Simulation summary

crystal  space group  system  method  remark  result
HgP2  P63/mmc, No. 194  -  DFT-HSE06  -  calculated bandgap energy 0.41 eV
NbNiO3  P-1, No. 2  temperature: 300, mass of: Nb, mass: 180.9  Boltzmann equation in r2SCAN+U, with Nb's mass set to 180.9  without scattering by spins  lattice thermal conductivity along the b axis at room temperature (BTE, r2SCAN+U) with the atomic mass of one element modified 8.50 W/mK; phonon thermal conductivity in the c direction at room temperature from the BTE with r2SCAN+U force constants and an artificial mass for one element 8.83 W/mK
NbRhSi  Pnma  -  DFT-r2SCAN  -  ΔEf -0.93 eV per atom
GaLaPd2  Pnma, No. 62  -  Meep, on r2SCAN  -  WGP ER (λ = 193 nm) 15.2 dB; pass-axis transmittance of the wire grid at 193 nm 27 %
CdO6Pb2Te  C2/c, No. 15  (100) slab  DFT-r2SCAN  -  E_surf 0.68 J/m^2
AuBi4Rh  P4/mmm, No. 123  -  r2SCAN+rVV10  -  volume per atom 26.4 Å³/atom
H6Nb2Zr  Immm, No. 71  -  DFT-r2SCAN  -  calculated density 6.32 g/cm3; energy relative to competing phases 9 meV/atom; atomisation energy per atom 4.00 eV per atom; D(EF) 0.26 per eV per atom
ScCr(BO3)2  R-3  -  DFT-r2SCAN  without LO-TO splitting  highest-frequency Γ mode without LO–TO splitting 1246 cm-1
FeGe2MgO6  C2/c, No. 15  temperature: 300  r2SCAN+U  -  r2SCAN+U BTE 4ph share of heat-carrying phonon scattering at room temperature 4.0 %; Λ50 (r2SCAN+U phonon BTE, 300 K) 58.4 nm
Cd2P4SiSn  I-4, No. 82  temperature: 300, mass of: Cd, mass: 200.6  Boltzmann equation in r2SCAN, with Cd's mass set to 200.6  -  Tr(κph)/3 at room temperature from the phonon Boltzmann equation at the r2SCAN level, with one atomic species assigned a different mass 9.37 W/mK; maximum directional κL at room temperature from the r2SCAN phonon Boltzmann transport equation with one element's mass modified 9.82 W/mK; lattice thermal conductivity along the least conductive direction at room temperature (BTE, r2SCAN, one element's atomic mass modified) 8.49 W/mK; lattice thermal conductivity anisotropy κ_max/κ_min at room temperature with one element's mass changed (BTE, r2SCAN) 1.16; mean phonon thermal conductivity of the isotopically pure crystal at room temperature from the Boltzmann transport equation in r2SCAN, with the mass of one element altered 9.70 W/mK; average phonon linewidth-to-frequency ratio at room temperature from the r2SCAN Boltzmann transport equation with the mass of one element modified 0.77 %
GaS8Ti4  F-43m, No. 216  -  DFT-r2SCAN  -  net spin moment 0.00 μB per atom
BCMo2  Cmcm, No. 63  -  phonons alone in r2SCAN, at 300 K  -  300 K mean free path of conduction electrons 3.9 nm; intrinsic (phonon-limited) resistivity ρ at room temperature 42.20 μΩ-cm